First-principles data

PBEsol run on B1-phase Al0.67Sc0.33N with In occupying 4.17% of cation sites, cell and ions relaxed to zero stress, single Al30Sc16In2N48 SQS cell (remark: the same calculation in r2SCAN+rVV10 missed its lab check) finished: energy relative to the wurtzite phase = 64.9 meV per formula unit
HSE06 on r2SCAN+rVV10 geometries run on layered hexagonal (held flat) ZnO with Be on 8.33% of the cation sites, stress-free, one quasi-random Zn44Be4O48 cell (remark: not checked against measurements) finished: energy relative to the wurtzite phase = 154.2 meV per formula unit
PBEsol run on GaN with the flat-layer hexagonal structure, held unbuckled, relaxed lattice, no epitaxial constraint (remark: not checked against measurements) finished: energy relative to the wurtzite phase = 468.1 meV per formula unit
r²SCAN run on sphalerite-structure AlN:Yb (4.17 at.% of cations), cell and ions relaxed to zero stress, single Al46Yb2N48 SQS cell (remark: not checked against measurements) finished: energy relative to the wurtzite phase = 55.2 meV per formula unit
LDA run on Si-substituted GaN in the rocksalt structure (cation-site occupancy: 18.8% Si, 6.25% compensating vacancies), cell and ions relaxed to zero stress, single Ga36Si9N48 SQS cell (remark: the same calculation in r2SCAN+rVV10 missed its lab check) finished: energy relative to the wurtzite phase = 681.4 meV per formula unit
r²SCAN run on Li+Nb co-substituted GaN in the zinc blende structure (cation site fractions: Li 12.5%, Nb 12.5%), cell and ions relaxed to zero stress, single Ga36Li6Nb6N48 SQS cell (remark: not checked against measurements) finished: energy relative to the wurtzite phase = -47.8 meV per formula unit
HSE06 on r2SCAN+rVV10 geometries run on Zr-substituted GaN in the rocksalt structure (cation-site occupancy: 6.25% Zr, 2.08% compensating vacancies), cell and ions relaxed to zero stress, single Ga44Zr3N48 SQS cell (remark: the same calculation in r2SCAN+rVV10 missed its lab check) finished: energy relative to the wurtzite phase = 779.9 meV per formula unit
r2SCAN+rVV10 run on rock salt ZnO with Mg on 41.7% of the cation sites, stress-free, one quasi-random Zn28Mg20O48 cell (remark: this method missed its lab check) finished: energy relative to the wurtzite phase = -19.3 meV per formula unit
r2SCAN+rVV10 run on rock salt GaN with Lu on 4.17% of the cation sites, stress-free, one quasi-random Ga46Lu2N48 cell (remark: this method missed its lab check) finished: energy relative to the wurtzite phase = 818.7 meV per formula unit
PBEsol run on Ti-substituted GaN in the rocksalt structure (cation-site occupancy: 18.8% Ti, 6.25% compensating vacancies), cell and ions relaxed to zero stress, single Ga36Ti9N48 SQS cell (remark: the same calculation in r2SCAN+rVV10 missed its lab check) finished: energy relative to the wurtzite phase = 454.1 meV per formula unit
r²SCAN run on B1-phase Ga0.75Sc0.25N with Lu occupying 4.17% of cation sites, cell and ions relaxed to zero stress, single Ga34Sc12Lu2N48 SQS cell (remark: the same calculation in r2SCAN+rVV10 missed its lab check) finished: energy relative to the wurtzite phase = 489.3 meV per formula unit
HSE06 on r2SCAN+rVV10 geometries run on Zn+Nb co-substituted GaN in the zinc blende structure (cation site fractions: Zn 16.7%, Nb 8.33%), cell and ions relaxed to zero stress, single Ga36Zn8Nb4N48 SQS cell (remark: not checked against measurements) finished: energy relative to the wurtzite phase = 67.9 meV per formula unit
LDA run on rs-GaN with 16.7 cation% Mg and 16.7 cation% Si, cell and ions relaxed to zero stress, single Ga32Mg8Si8N48 SQS cell (remark: the same calculation in r2SCAN+rVV10 missed its lab check) finished: energy relative to the wurtzite phase = 621.1 meV per formula unit
PBEsol run on GaN, layered hexagonal, buckling suppressed by constraint, cation-site dopants Zn (25%) and Nb (12.5%), cell and ions relaxed to zero stress, single Ga30Zn12Nb6N48 SQS cell (remark: not checked against measurements) finished: energy relative to the wurtzite phase = 259.0 meV per formula unit
r2SCAN+rVV10 run on zinc blende Al0.67Sc0.33N with Zn on 6.25% of the cation sites and compensating vacancies on 2.08% of the N sites, stress-free, one quasi-random Al29Sc16Zn3N47 cell (remark: not checked against measurements) finished: energy relative to the wurtzite phase = 112.7 meV per formula unit
HSE06 on r2SCAN+rVV10 geometries run on hexagonal Al0.75Sc0.25N (layered, basal planes fixed flat) with site occupancies of 8.33% Zn (cation) and 8.33% O (anion), cell and ions relaxed to zero stress, single Al32Sc12Zn4N44O4 SQS cell (remark: not checked against measurements) finished: energy relative to the wurtzite phase = 131.6 meV per formula unit